| Crystal | Symmetry | Case | Functional | Calculated VBM–CBM gap [eV] | experimental value |
|---|---|---|---|---|---|
| Ba2MgAs2 | Ibam | - | hybrid DFT (HSE06) | 1.31 | - |
| ordered AgAl0.25Ga0.75Se2 | #5 | - | hybrid DFT (HSE06) | 1.62 | - |
| Al3CdIn4La4Mg4 | #215 | - | hybrid DFT (HSE06) | 0.00 | - |
| cobalt digermanide (CoGe2) | #12 | (001) in-plane biaxial strain of +3%, no out-of-plane cell relaxation | hybrid DFT (HSE06) | 0.00 | unstrained CoGe2 (phase not stated): band gap = 0 eV (metallic, no gap) |
| ordered CdS0.8Se0.2 | #87 | +2% strain applied along the [001] axis | HSE03 | 0.73 | - |
| Co2GdGe2 | #139 | - | TM | 0.00 | - |
| Nb2RhTa3 | #123 | (001) in-plane biaxial strain of +1.5%, no out-of-plane cell relaxation | GAM | 0.00 | - |
| Cl3Si | #148 | - | TASK | 6.51 | - |
| O49Zr27 | #156 | - | optPBE-vdW | 0.15 | - |
| C4H8N10O8 | #2 | - | r2SCAN+D3(BJ) | 2.84 | - |
| platinous sulfide (PtS) | #84 | - | mBJ | 0.52 | PtS (tetragonal, B17, P42/mmc): band gap = 0.64 eV (polycrystal, thermal gap, p-type) |
| dipotassium monoxide (K2O) | - | freestanding sheet, with the lattice vectors of Tl2O | WC | 0.00 | - |
| HfScY2Zn12 | #187 | - | WC | 0.00 | - |
| WTeO6 | P3 | - | DFT (r2SCAN) | 2.58 | - |
| Au2GaSb2 | Cmc21 | - | DFT (PBEsol) | 0.00 | - |
| V3PdN | Pm-3m | - | PBEsol+DMFT | 0.00 | - |
| CuHf2Ir3Si4 | #115 | - | LAK | 0.00 | - |
| Cu2Ge2U | #129 | - | HSE12s | 0.00 | Cu2Ge2U (ThCr2Si2 type, I4/mmm): band gap = 0 eV (a metal, no gap) |
| 1T-niobium(IV) sulfide | - | under 0.5 GPa | HSE06+D3(BJ) | 0.00 | NbS2 (phase not stated) at ambient pressure: band gap = 0 eV (a metal, no gap) |
| Ge4NiPd5 | #6 | -0.75% strain applied along the [100] axis | DFT (LDA) | 0.00 | - |
| Cd3S2Te | P-3m1 | - | WC | 0.00 | - |
| ordered ScAl0.5In0.5Se3 | #8 | - | rev-vdW-DF2 | 0.51 | - |
| tetragonal SiS2 | I-42d | at 1.5 GPa | DD-PBE0 | 4.39 | - |
| ilmenite-type CuO3V | #148 | +3% strain applied along the [0001] axis | hybrid DFT (HSE06) | 1.46 | - |
| Ca2FeMoO6 | #123 | - | vdW-DF | 0.00 | - |
| S3Se2TeTi3 | #156 | with the lattice vectors of Mo3S3Se2Te | PBEsol+DMFT | 0.00 | - |
| BaOSe2 | #113 | - | M06-SX | 1.32 | - |
| AuGeSb | F-43m | +3% uniaxial strain along [110], other dimensions held | hybrid DFT (HSE06) | 0.00 | - |
| stannite Cu2GeHgS4 | #121 | (100)-plane biaxial strain: -2% | HSE12+SOC | 1.56 | unstrained Cu2GeHgS4 (high-temperature orthorhombic, Pmn21): band gap = 1.6 eV |
| CoNiSi2Ti2 | #160 | - | DFT (PBEsol) | 0.00 | - |
| Cl6RbV | #12 | - | sX-LDA | 1.75 | - |
| HfOSe | #129 | (110)-plane biaxial strain: -0.75% | DFT (PBEsol) | 0.64 | - |